Formula  Space group  System  Functional  Electronic DOS in a window of about ±0.2 eV centered on the Fermi energy [states/eV per atom]
Ga<sub>2</sub>Sc<sub>4</sub>O  -  film, in (100) orientation,, ~8 Å thick, indexed on the ordered crystal's axes, outermost Sc replaced by Y  GGA-PBEsol  0.691
Zr2Ag3  P4/nmm  (100) surface, 7.0 Å film  r2SCAN meta-GGA  0.920